rMS-RPBEl gives Sn substituting for In in Sr6In2NF (Fm-3m) (1 in 8) (remark: doubtful) a DOS within ~0.4 eV of EF of 0.582 states/eV per atom.
optB88-vdW predicts that Sc2Rh5B2Ge (P4/mbm, #127) has a DOS within ~0.4 eV of EF of 0.273 states/eV per atom.
MS0 predicts that a neutral magnesium-site vacancy (VMg) (12-fold site) in Mg2ZrRh (P4mm, #99) (calculated in a cell of 32 atoms) has a DOS within ~0.4 eV of EF of 0.640 states/eV per atom.
DFT-LDA gives A15 Mo3Ge (Pm-3n, #223) a DOS within ~0.4 eV of EF of 0.510 states/eV per atom.
hybrid DFT (HSE06) gives TaMo3Se7Te (P3m1, #156) a DOS within ~0.4 eV of EF of 0.192 states/eV per atom.
BEEF-vdW predicts that FeNi5B6 (Amm2) has a DOS within ~0.4 eV of EF of 0.367 states/eV per atom, a spin polarization near the Fermi level of -8.59 % and a maximum spin magnetic moment on a single atom of 0.974 μ_B.
optB88-vdW gives Hf3Ta2S2Se8 (P1, #1) a DOS within ~0.4 eV of EF of 0.303 states/eV per atom.
DFT (PBEsol) predicts that a neutral titanium antisite on the cobalt site (TiCo) in TiCoNiZn (F-43m, #216) (calculated in a cell of 32 atoms) has a DOS within ~0.4 eV of EF of 0.737 states/eV per atom, a spin polarization near the Fermi level of 7.76 %, a total spin magnetic moment of the cell of 5.962 μ_B and a maximum spin magnetic moment on a single atom of 1.111 μ_B.
r2SCAN+SOC predicts that B1 LaS has a DOS within ~0.4 eV of EF of 0.544 states/eV per atom.
DFT (r2SCAN) gives Ti substituting for Ta (6-fold site) in Ta4AlC3 (P63/mmc) (12.5% Ti) a DOS within ~0.4 eV of EF of 0.244 states/eV per atom.
r2SCAN+rVV10 gives V2MoGe6 (C222, #21) a DOS within ~0.4 eV of EF of 0.454 states/eV per atom.
BLYP predicts that Sb substituting for Mo (site 3 of 4) in TiMo7N8 (P-6m2) (4.76% Sb) has a DOS within ~0.4 eV of EF of 0.410 states/eV per atom.